Calculated properties

According to transition-state theory on rev-vdW-DF2//r2SCAN+rVV10, the reaction HfCp(NMe2)3 → Hf(C5H5)(NMe2)2* + NMe2* (HfCp(NMe2)3 = (cyclopentadienyl)tris(dimethylamido)hafnium) at a full inhibitor layer of hexanethiol (bound by HexSH → C6H13S* + ½ H2; 6.1 per nm²), less one molecule per cell, on bare W(110) (1.48 nm² cell, gas at 10 Pa) (remark: not checked against measurements; from a constrained structure, not a true saddle; the final products' energy is unknown; the inhibitors move aside, over an unknown barrier; the reference layer relaxed to a lower form; with estimated vibrations) has a log₁₀ of the net reaction rate per surface site (s⁻¹) at 150 °C, side reactions ignored of -108.2, a log₁₀ of the net reaction rate per surface site (s⁻¹) at 250 °C, side reactions ignored of -88.9 and a log₁₀ of the net reaction rate per surface site (s⁻¹) at 350 °C, side reactions ignored of -75.8.
At the transition-state theory on rev-vdW-DF2//r2SCAN+rVV10 level, the reaction O-[C4H12NSi]* + AlMe3 → O-AlMe2* + [C4H12NSi]Me (AlMe3 = trimethylaluminium) at a full inhibitor layer of bis(dimethylamino)dimethylsilane (bound by SiMe2(NMe2)2 + H* → SiC4H12N* + C2H7N; 2.1 per nm²) on amorphous SiO2 with 4.1 OH/nm² (supercell area 1.45 nm², p_gas = 10 Pa) (remark: not checked against measurements; one patch of a glass that a learned potential made; other bonds change too; the slab has a lower form; with estimated vibrations) shows a log₁₀ of the net reaction rate per surface site (s⁻¹) at 150 °C, side reactions ignored of -11.0, a log₁₀ of the net reaction rate per surface site (s⁻¹) at 250 °C, side reactions ignored of -9.2 and a log₁₀ of the net reaction rate per surface site (s⁻¹) at 350 °C, side reactions ignored of -8.0.
According to transition-state theory on r2SCAN+rVV10, the reaction Hf(NMe2)4 → Hf(NMe2)3* + NMe2* (Hf(NMe2)4 = tetrakis(dimethylamido)hafnium) at a full inhibitor layer of 1,3-dimethylimidazol-2-ylidene (bound by IMe → C5H7N2* + ½ H2; 3.8 per nm²) on clean Ru(0001) (supercell area 1.57 nm², p_gas = 10 Pa) (remark: not checked against measurements; from a constrained structure, not a true saddle; the final products' energy is unknown; with estimated vibrations) has a log₁₀ of the net reaction rate per surface site (s⁻¹) at 150 °C, side reactions ignored of -83.4, a log₁₀ of the net reaction rate per surface site (s⁻¹) at 250 °C, side reactions ignored of -68.8 and a log₁₀ of the net reaction rate per surface site (s⁻¹) at 350 °C, side reactions ignored of -58.8.
According to transition-state theory on optB88-vdW//r2SCAN+rVV10, the reaction [C4H10O3P]H* + Hf(NMe2)4 → [C4H10O3P]Hf(NMe2)3* + HNMe2 (Hf(NMe2)4 = tetrakis(dimethylamido)hafnium) at a full inhibitor layer of butylphosphonic acid (bound by BuPO3H2 + OH* → PC4H10O3* + H2O; 3.4 per nm²), less one molecule per cell, on amorphous TiO2 with 4.1 OH/nm² (supercell area 1.46 nm², p_gas = 10 Pa) (remark: not checked against measurements; an upper limit; one patch of a glass that a learned potential made; the reference layer relaxed to a lower form; with estimated vibrations) has a log₁₀ of the net reaction rate per surface site (s⁻¹) at 150 °C, side reactions ignored of 4.1, a log₁₀ of the net reaction rate per surface site (s⁻¹) at 250 °C, side reactions ignored of 4.1 and a log₁₀ of the net reaction rate per surface site (s⁻¹) at 350 °C, side reactions ignored of 4.0.
According to transition-state theory on rev-vdW-DF2//r2SCAN+rVV10, the reaction RuO3(OH)* + H2 → RuHO2(OH)2* on TiN(111), with a full layer of O in the places of the next N, and H on one O in three, carrying the product of O-H* + RuO4 → O* and (RuO4·H)* (supercell area 0.93 nm², p_gas = 10 Pa) (remark: not checked against measurements; a structure isn't fully relaxed; includes a rearrangement of the surface; the adsorbed molecule has a nearly broken bond; the product can fall back, so it assumes a further step that takes 1 s; the reference surface relaxed to a lower form) has a log₁₀ of the net reaction rate per surface site (s⁻¹) at 150 °C, side reactions ignored of -0.4, a log₁₀ of the net reaction rate per surface site (s⁻¹) at 250 °C, side reactions ignored of -1.7, a log₁₀ of the net reaction rate per surface site (s⁻¹) at 350 °C, side reactions ignored of -3.2 and a log₁₀ of the net reaction rate per surface site (s⁻¹) at 450 °C, side reactions ignored of -4.2.
According to transition-state theory on ωB97M-V//r2SCAN+rVV10, the reaction O-H* + HfCl4 → O-HfCl3* + HCl at a full inhibitor layer of (dimethylamino)trimethylsilane (bound by SiMe3(NMe2) + H* → SiC3H9* + C2H7N; 2.7 per nm²), less one molecule per cell, on W native oxide, modeled as a-WO3 with 4.1 OH/nm² (supercell area 1.46 nm², p_gas = 10 Pa) (remark: not checked against measurements; from a constrained structure, not a true saddle; one patch of a glass that a learned potential made; with estimated vibrations) has a log₁₀ of the net reaction rate per surface site (s⁻¹) at 150 °C, side reactions ignored of -9.3, a log₁₀ of the net reaction rate per surface site (s⁻¹) at 250 °C, side reactions ignored of -6.9 and a log₁₀ of the net reaction rate per surface site (s⁻¹) at 350 °C, side reactions ignored of -5.9.
At the transition-state theory on optB88-vdW//r2SCAN+rVV10 level, the reaction O-H* + RuCp2 → O-Ru(C5H5)* + CpH (RuCp2 = bis(cyclopentadienyl)ruthenium) on β-Si3N4(0001) surface with OH and NH densities of 6.0 and 6.0 nm⁻², respectively (supercell area 1.50 nm², p_gas = 10 Pa) (remark: r2SCAN+rVV10 missed its lab check on sticking probabilities; the slab has a lower form) shows a log₁₀ of the net reaction rate per surface site (s⁻¹) at 150 °C, side reactions ignored of -15.2, a log₁₀ of the net reaction rate per surface site (s⁻¹) at 250 °C, side reactions ignored of -11.3, a log₁₀ of the net reaction rate per surface site (s⁻¹) at 350 °C, side reactions ignored of -8.7 and a log₁₀ of the net reaction rate per surface site (s⁻¹) at 450 °C, side reactions ignored of -7.1.
At the transition-state theory on ωB97M-V//r2SCAN+rVV10 level, the reaction O-H* + GeCl4 → O-GeCl3* + HCl on amorphous Al2O3 with 7.2 OH/nm² (supercell area 1.11 nm², p_gas = 10 Pa) (remark: r2SCAN+rVV10 missed its lab check on sticking probabilities; includes a surface proton's move; one patch of a glass that a learned potential made; the slab has a lower form) shows a log₁₀ of the net reaction rate per surface site (s⁻¹) at 150 °C, side reactions ignored of 4.2, a log₁₀ of the net reaction rate per surface site (s⁻¹) at 250 °C, side reactions ignored of 4.1, a log₁₀ of the net reaction rate per surface site (s⁻¹) at 350 °C, side reactions ignored of 3.7 and a log₁₀ of the net reaction rate per surface site (s⁻¹) at 450 °C, side reactions ignored of 3.2.
At the transition-state theory on r2SCAN+rVV10 level, the reaction Hf(NMe2)4 → C8H23HfN4* + H* (by C-H scission; Hf(NMe2)4 = tetrakis(dimethylamido)hafnium) at a full inhibitor layer of butanethiol (bound by BuSH → C4H9S* + ½ H2; 6.1 per nm²), less one molecule per cell, on clean Cu(111) (supercell area 1.48 nm², p_gas = 10 Pa) (remark: not checked against measurements; a higher saddle may lie on the way; a product has no bond to the surface, and might desorb; with estimated vibrations) shows a log₁₀ of the net reaction rate per surface site (s⁻¹) at 150 °C, side reactions ignored of -34.9, a log₁₀ of the net reaction rate per surface site (s⁻¹) at 250 °C, side reactions ignored of -29.2 and a log₁₀ of the net reaction rate per surface site (s⁻¹) at 350 °C, side reactions ignored of -25.4.
According to transition-state theory on r2SCAN+rVV10, the reaction HfCl4 → HfCl3* + Cl* at a full inhibitor layer of butanethiol (bound by BuSH + OH* → C4H9S* + H2O; 3.3 per nm²) on amorphous HfO2 with 6.7 OH/nm² (supercell area 1.19 nm², p_gas = 10 Pa) (remark: not checked against measurements; an unconfirmed saddle; one patch of a glass that a learned potential made; the product can fall back, so it assumes a further step that takes 1 s; with estimated vibrations) has a log₁₀ of the net reaction rate per surface site (s⁻¹) at 150 °C, side reactions ignored of -7.8, a log₁₀ of the net reaction rate per surface site (s⁻¹) at 250 °C, side reactions ignored of -6.3 and a log₁₀ of the net reaction rate per surface site (s⁻¹) at 350 °C, side reactions ignored of -7.1.
According to transition-state theory on rev-vdW-DF2//r2SCAN+rVV10, the reaction N-H* + MoO2Br2 → N-MoOBr2(OH)* on (3 NH2 + 1 NH3) per 4 top Al atoms on AlN(0001) (supercell area 1.00 nm², p_gas = 10 Pa) (remark: this method missed its lab check on sticking probabilities; a lower path may exist; a proton moves first, over the path's highest saddle; includes a surface proton's move; other bonds change too; the polar slab has an unscreened field; the product can fall back, so it assumes a further step that takes 1 s; with estimated vibrations) has a log₁₀ of the net reaction rate per surface site (s⁻¹) at 150 °C, side reactions ignored of -5.4, a log₁₀ of the net reaction rate per surface site (s⁻¹) at 250 °C, side reactions ignored of -7.1, a log₁₀ of the net reaction rate per surface site (s⁻¹) at 350 °C, side reactions ignored of -8.3 and a log₁₀ of the net reaction rate per surface site (s⁻¹) at 450 °C, side reactions ignored of -9.2.
At the transition-state theory on optB88-vdW//r2SCAN+rVV10 level, the reaction Ru(tmm)(CO)3 → RuC7H6O3* (in which the surface's Si-N bond parts; Ru(tmm)(CO)3 = tricarbonyl(trimethylenemethane)ruthenium) on amorphous Si2N2O with surface coverages of 1.7 nm⁻² for NH2, 3.4 nm⁻² for OH and 3.4 nm⁻² for NH (supercell area 1.18 nm², p_gas = 10 Pa) (remark: r2SCAN+rVV10 missed its lab check on sticking probabilities; its edge-sharing tetrahedra may be unusually reactive; one patch of a glass that a learned potential made; the slab has a lower form; with estimated vibrations) shows a log₁₀ of the net reaction rate per surface site (s⁻¹) at 150 °C, side reactions ignored of -16.6, a log₁₀ of the net reaction rate per surface site (s⁻¹) at 250 °C, side reactions ignored of -13.6, a log₁₀ of the net reaction rate per surface site (s⁻¹) at 350 °C, side reactions ignored of -11.5 and a log₁₀ of the net reaction rate per surface site (s⁻¹) at 450 °C, side reactions ignored of -10.2.